DFT-PBEsol gives RhIn5 [I4/mcm] an average DOS within approximately ±0.4 eV of the Fermi level of 0.407 states/eV per atom.
MS-PBEl predicts that a W-on-vanadium substitution in Hf2VN3 [No. 164] (substituted fraction x = 1/4) (remark: doubtful) has an average DOS within approximately ±0.4 eV of the Fermi level of 0.498 states/eV per atom.
DFT (r2SCAN) gives a neutral Al-on-Pd antisite in Sr2PdAl [R3m] (28-atom cell) (remark: doubtful) an average DOS within approximately ±0.4 eV of the Fermi level of 0.798 states/eV per atom.
HSEsol predicts that Ba2Ir3O8 [No. 12] (remark: doubtful: the average over energy may be far from the value at the Fermi level itself, and can even change the other way) has an average DOS within approximately ±0.4 eV of the Fermi level of 0.218 states/eV per atom.
SCAN+rVV10 gives an In-on-Zn substitution in HfCuZn [No. 157] (substituted fraction x = 1/9) an average DOS within approximately ±0.4 eV of the Fermi level of 0.515 states/eV per atom.
DFT-PBEsol gives a neutral missing Sc atom (site 1 of 4) in Sc7Ga3N2 [No. 65] (24-atom host supercell) an average DOS within approximately ±0.4 eV of the Fermi level of 0.567 states/eV per atom.
DFT (r2SCAN) gives Mg5AuZn2 [No. 140] an average DOS within approximately ±0.4 eV of the Fermi level of 0.282 states/eV per atom.
DFT (r2SCAN) predicts that a neutral H interstitial in Sc2PdGa3 [No. 194] (36-atom host supercell) has an average DOS within approximately ±0.4 eV of the Fermi level of 0.683 states/eV per atom.